According to r²SCAN, hexagonal Mn₃P (manganese phosphide) (P6₃22) (remark: not the ground state) has a magnetic moment of 2.38 μB per atom.
According to LDA, tetragonal intermetallic Sc₃CoPt₂ (P4/mmm) has a magnetic moment of 0.02 μB per atom.
According to r²SCAN, MnFe2Si (Fm-3m) (-1.5% biaxial strain in the (001) plane) has a magnetic moment of 0.75 μB per atom. Measurements on unstrained MnFe2Si (L21, Fm-3m) find a saturation moment per atom of 0.44 μB (spontaneous magnetisation at 4.2 or 5 K).
According to HSE06, trigonal RbMgCrCl₆ (rubidium magnesium chromium chloride) (P312) (magnetic ordering: ferromagnetic) has a magnetic moment of 0.33 μB per atom.
At the PBEsol+SOC level, tetragonal NpSi₃ (neptunium silicide) (P4/mmm) (ε_biax = +2.4% in the (001) plane, all other strains zero) shows a magnetic moment of 0.00 μB per atom.
At the PBEsol level, Fe6PtPdMn2 (P4mm) (remark: doubtful) shows a magnetic moment of 1.15 μB per atom.
At the PBEsol level, orthorhombic intermetallic MnNi₂ (Pnma) (in the MnPd₂ lattice) shows a magnetic moment of 0.00 μB per atom.
At the rMS-RPBEl level, V4CrFe3 (P4/mmm) shows a magnetic moment of 0.20 μB per atom.
According to PBEsol+SOC, tetragonal intermetallic Cr₅Ir (P4/mmm) (remark: doubtful) has a magnetic moment of 0.40 μB per atom.
At the vdW-DF-cx level, hexagonal intermetallic Y₃Ni₂MnAl₃ (P6̄2m) ((0001) in-plane biaxial strain of -2.25%) shows a magnetic moment of 0.33 μB per atom.
At the HSE12 level, tetragonal intermetallic YFeCd₅ (P4/mmm) ((110) in-plane biaxial strain of -1.6%) (remark: not the ground state) shows a magnetic moment of 0.00 μB per atom.
At the HSE06 level, trigonal intermetallic Fe₃Co₄Pd₃ (P3m1) shows a magnetic moment of 1.82 μB per atom.